Y2MoO6 (yttrium molybdenum oxide) (P2/c) (temperature: 300) was studied in r2SCAN, where its κph ∥ c (300 K, BTE, r2SCAN) equals 3.64 W/(m·K).

Within r2SCAN+rVV10, Bi2Te3 (bismuth telluride) (C2/m) (remark: without LO-TO splitting) is found to have a highest-frequency Γ mode without LO–TO splitting of 145 cm⁻¹. In experiments on Bi2Te3 (R-3m), the highest zone-centre phonon is 134 cm⁻¹ (single crystal, 298 K, A1g Raman mode, bulk, Raman spectroscopy).